At the DFT-LDA level, zirconium germanate (ZrGeO₄) in Pmn2₁, no. 31 shows a hole conductivity effective mass (directional harmonic mean) of 1.782 m0.
According to PBE+D3(BJ), Mg₂PCl in R3m, no. 160 (remark: doubtful: the gap is so narrow that the bands may be inverted) has a hole conductivity effective mass (directional harmonic mean) of 0.363 m0.
At the DFT (PBEsol) level, CTi₃O₈ in R3m, no. 160 shows a hole conductivity effective mass (directional harmonic mean) of 1.748 m0.
At the PBE+D3(BJ) level, MgSn3O4 in P4mm shows a hole conductivity effective mass (directional harmonic mean) of 1.090 m0.
According to revTPSS, Li₂BiNbO₆ in Fm3̄m, no. 225 (remark: doubtful) has a hole conductivity effective mass (directional harmonic mean) of 1.565 m0.
At the SCAN level, SiO2 in P6222 (remark: doubtful) shows a hole conductivity effective mass (directional harmonic mean) of 2.727 m0.
At the DFT (PBE) level, ordered In₀.₅Sc₀.₅N in I4̄2d, no. 122 shows a hole conductivity effective mass (directional harmonic mean) of 1.691 m0.
At the rSCAN level, CsPbI3 in I4/mcm (+3.6% uniaxial strain along [100]) shows a hole conductivity effective mass (directional harmonic mean) of 0.208 m0.
According to DFT (PBE), Pb2Sn2SeSTe2 in Pm (remark: doubtful: the gap is so narrow that the bands may be inverted) has a hole conductivity effective mass (directional harmonic mean) of 0.105 m0.
According to DFT (PBEsol), Cd₂HgF₆ in C2/m, no. 12 (remark: doubtful) has a hole conductivity effective mass (directional harmonic mean) of 8.236 m0.
According to GLLB-SC, cubic barium stannate (-1% uniaxial strain along [001]) (remark: doubtful) has a hole conductivity effective mass (directional harmonic mean) of 1.389 m0.
At the DFT (PBEsol) level, Al₃B₃N₅As in Amm2, no. 38 (remark: doubtful) shows a hole conductivity effective mass (directional harmonic mean) of 0.489 m0.
At the PBE+D3 level, ordered Sn₁.₅Ge₀.₅SiN₄ in Pm, no. 6 (-3.6% biaxial strain in the (001) plane, other dimensions held) (remark: doubtful) shows a hole conductivity effective mass (directional harmonic mean) of 1.531 m0.
At the DFT (PBE) level, K₄ZnAsP in R3m, no. 160 (remark: doubtful) shows a hole conductivity effective mass (directional harmonic mean) of 2.286 m0.
At the LAK level, YAlO3 in Imma (+0.75% uniaxial strain along [001]) shows a hole conductivity effective mass (directional harmonic mean) of 1.032 m0.
According to DFT-LDA, ZnTiBr₆ in R3̄, no. 148 has a hole conductivity effective mass (directional harmonic mean) of 0.544 m0.